Crystal & Space group & Case & Method & Result \\
\hline
Ga$_2$AgNb & P4/mmm & - & PBEsol+DMFT & largest lasting moment of a d shell in the paramagnet 0.071 μB; largest instantaneous moment of a d shell 1.735 μB; mass enhancement of the quasiparticles 1.085 \\
monoclinic ordered In0.5Ga0.25Al0.25P & Cm, monoclinic & (100)-plane biaxial strain: -1.2% & M06 & calculated smallest direct gap 2.303 eV \\